1. TaAgAl in I4mm, same cell size and shape as TaPtAl: SOGGA resistivity times mean free path, ρλ (in the basal plane) 11.39 10⁻¹⁶ Ω m², resistivity times mean free path, ρλ (along c) 24.59 10⁻¹⁶ Ω m²